Simulation summary

ordered Sn0.5Ge0.5S0.75Se0.25 (Cm, No. 8), biaxially strained by -1% in the (001) plane by PET-OMat-S (machine-learned potential) (remark: without LO-TO splitting) => maximum zone-center phonon frequency (no LO-TO splitting) 233 cm-1
Hf2Ta2C3N (Pmmm, No. 47) by DFT (PBEsol) => frequency of the lowest Γ-point optical mode (negative values denote imaginary frequencies) 111.2 cm-1
Ce3GaN (Pm-3m, No. 221) by HISS (remark: doubtful) => frequency of the lowest Γ-point optical mode (negative values denote imaginary frequencies) 84.08 cm-1
Ca4ZnO5 (I4, No. 79) by HSE06 hybrid DFT => unit cell dimension a 7.390 angstrom, c-axis length 4.784 angstrom, density 3.886 g cm⁻³, average nearest-neighbour interatomic distance 2.241 angstrom
LaScSi (I4/mmm) by r2SCAN meta-GGA => K0 64 GPa
NiTi (P21/m), -1% uniaxial strain along [100] by HSE06 hybrid DFT => frequency of the lowest Γ-point optical mode (negative values denote imaginary frequencies) 164.2 cm-1
Mg3Ti3In2 (Amm2) by BEEF-vdW (remark: doubtful: it includes the strain energy of another functional's geometry) => enthalpy of formation 0.0 eV atom⁻¹
PtAl7 (P-1, No. 2) by HISS => D(E) averaged from about 0.2 eV below to about 0.2 eV above EF 0.268 states/eV per atom
HfNb3P2 (I4mm) by r2SCAN meta-GGA => density 8.734 g cm⁻³, average nearest-neighbour interatomic distance 2.611 angstrom, unit cell dimension a 3.762 angstrom, c-axis length 13.95 angstrom, average distance from the Nb site to its first coordination shell 2.679 angstrom
Hf2MoAu (Fm-3m, No. 225) by PBEsol+DMFT => maximum long-time d-shell magnetic moment in the paramagnetic phase 0.057 μ_B, maximum instantaneous local moment of a d shell 1.656 μ_B, mass enhancement m*/m 1.026
Ru4NiRh3P4 (P-43m, No. 215) by WC (remark: doubtful) => D(E) averaged from about 0.4 eV below to about 0.4 eV above EF 0.748 states/eV per atom
SrHgSn (P63mc) by PET-OMat-S (machine-learned potential) (remark: without LO-TO splitting) => maximum zone-center phonon frequency (no LO-TO splitting) 127 cm-1
TaTiN2 (P321, No. 150) by DFT (PBEsol) (remark: without LO-TO splitting) => maximum zone-center phonon frequency (no LO-TO splitting) 738 cm-1
ordered ScP0.25As0.75 (Cmmm, No. 65), ε_[010] = -3%, uniaxial by optB88-vdW => D(E) averaged from about 0.2 eV below to about 0.2 eV above EF 0.135 states/eV per atom
Ga3Al4P3As4 (R3m, No. 160) by r2SCAN meta-GGA => calculated smallest direct gap 1.616 eV
SrZnAl2O5 (C2) by DFT (PBEsol) => enthalpy of formation -2.5 eV atom⁻¹